Computed values

MgRh2Pt in P4/mmm, Cd incorporated on the Mg sublattice, site fraction 1/8 | mBEEF | DOS within ~0.4 eV of E_F: 0.758 states/eV per atom
Ti4Mn4Co4Sn3Ge in P-43m | HSE06 | V/N: 13.1 Å^3/atom
Cd4HgSeTe4 in P1 | Stillinger-Weber (force field) | compression modulus: 44 GPa
(110) TiNbCN surface in I4_1md, 6.1 Å slab | r²SCAN+SOC (remark: doubtful: it includes the strain energy of another functional's geometry) | E_surf: 3.13 J/m2
Zn2HfO4 in Pbam, (010) surface, 4.8 Å film | SevenNet-0 (machine-learned potential) | E_surf: 0.38 J/m2
HfMnCu4Ga2 in P4/mmm | PBEsol | magnetization M: 0.46 μB per atom
SnTaVS6 in Cm, sheet, 2L | MS-B86bl (remark: doubtful) | workfunction: 5.84 eV
(101) YTi2S4I surface in P4/mmm, 8.3 Å slab | LDA (remark: doubtful: it includes the strain energy of another functional's geometry) | E_surf: 0.25 J/m2
(10-11) Pd3Sn4 surface in R-3m, 7.3 Å slab | r²SCAN | calculated band gap: 0.00 eV
Sn2Ge2BSi7 in P1, middle pair | PBEsol (remark: doubtful: the reference from which the result counts may be unsound) | pair interaction energy E_int (negative values indicate attraction): 0.176 eV
LaRh2B2N in I4/mmm, neutral B-on-Rh antisite defect, pure-element reservoirs, 30-atom supercell | HSE06 (remark: doubtful: it includes the strain energy of another functional's geometry) | defect formation enthalpy ΔH_f: 4.11 eV
Nb3WMo2, (010) film, about 8 Å thick ({100} on the underlying tetragonal axes), with Re for the outermost Mo | HISS | calculated band gap: 0.00 eV
Hf3Zr3GaSb2 in P-62m, (10-10) surface, 13.0 Å film | PBEsol | calculated band gap: 0.00 eV
Ba2SrLu4O9 in R3 | r²SCAN | electron effective mass: 0.45 m_e
Ta4Nb3N7 in P-6m2, C incorporated on the N sublattice (site 4 of 4), with 3.57% carbon | r²SCAN | unit cell dimension a: 2.948 angstrom | c: 20.15 angstrom | average nearest-neighbor distance at the 6-coordinate dopant site: 2.223 angstrom | change in average atomic volume: 0.196 %
4H-SiC, Rh incorporated on the Si sublattice (site 2 of 2), site fraction 1/16 | LDA (remark: doubtful) | M_tot per cell: 0.001 μB | largest atomic spin magnetic moment: 0.000 μB
TaFeRhZn in F-43m | vdW-DF | DOS within ~0.2 eV of E_F: 0.186 states/eV per atom | average electron speed at the Fermi level: 2.966 10⁵ m/s
RbScHgBr6 in P312 | HSE06 | calculated band gap: 3.18 eV
Cd3Zn5Se4Te4 in R3m, Br incorporated on the Se sublattice (site 2 of 4), with 25% bromine | r²SCAN | calculated gap between the highest occupied and lowest unoccupied levels: 0.000 eV
Sc5S7 in C2/m, neutral S-site vacancy (site 4 of 4), 36-atom supercell | PBEsol | DOS within ~0.4 eV of E_F: 0.337 states/eV per atom
Sc6Zr2O in C2/m, (100) surface, 11.6 Å film | r²SCAN | DOS within ~0.2 eV of E_F: 1.041 states/eV per atom
(100) V8Ni surface in I4/mmm, 8.7 Å slab | HSE06 (remark: doubtful: the cells may be in different spin or electronic states, so their differences needn't come from the stated change) | DOS within ~0.2 eV of E_F: 0.832 states/eV per atom
Ni3Zn3Ga in R-3m | MACE-MPA-0 (machine-learned potential) | isotropic shear modulus μ (Hill approximation): 44.68 GPa | aggregate Young's modulus Y (VRH): 119.2 GPa | elastic stiffness coefficient c11: 214.5 GPa | elastic stiffness coefficient c12: 90.62 GPa | elastic stiffness coefficient c13: 61.91 GPa | elastic stiffness coefficient c33: 220.6 GPa
GeS in R3m | PBEsol | calculated width of the largest electronic gap close to E_F: 0.221 eV | calculated gap between the highest occupied and lowest unoccupied levels: 0.221 eV; vs measured: GeS (orthorhombic, Pnma): band gap = 1.8 eV
MoP2 in Cmc2_1, Ce incorporated on the Mo sublattice, site fraction 1/12 | PBEsol | substitution energy E_sub: 2.02 eV
(11-20) In4GaAs5 surface in R3m, 4.2 Å slab | LAK | ionisation energy: 5.36 eV
FeCoAl2 in Fm-3m | PBEsol+SOC | DOS within ~0.2 eV of E_F: 0.914 states/eV per atom
Ga2PAs in Cm, Si incorporated on the As sublattice (site 2 of 2), with 12.5% silicon | r²SCAN | unit cell dimension a: 14.62 angstrom | b lattice parameter: 3.885 angstrom | c: 6.807 angstrom | average nearest-neighbor distance at the 4-coordinate dopant site: 2.383 angstrom | change in average atomic volume: -0.237 %
Ti3Rh2Au in P4/mmm | PBEsol+DMFT | largest screened d-shell local moment in the paramagnetic phase: 0.371 μB | largest equal-time local magnetic moment of any d shell: 1.660 μB
(11-20) FePt2 surface in P6_3/mmc, 8.6 Å slab | HSEsol | calculated band gap: 0.00 eV
wurtzite BP in P63mc, Se substituting for B, 1 in 36 | HSE06 | calculated gap between the highest occupied and lowest unoccupied levels: 0.000 eV
MnFe3N4 in I-42m, Cu incorporated on the Mn sublattice, site fraction 1/4 | PET-OMat-S (machine-learned potential) | substitution energy E_sub: 2.06 eV